{"compound": "Sm2NiSnO6", "space_group": "P21/c", "method": "r2SCAN+U", "remark": "4f levels left out", "calculated minimum direct energy gap [eV]": 3.82, "calculated band gap with SOC [eV]": 3.81}